Calculated properties

P on the N site (site 1 of 2) in BaCuN [P-1] (1 in 12) was studied in r2SCAN, where its cell length a equals 5.624 Å, its length of lattice vector b equals 7.839 Å, its cell parameter along the c axis equals 9.587 Å, its average of the 2 shortest interatomic distances from the doping site equals 2.131 Å and its relative variation of the volume per atom equals 3.409 %.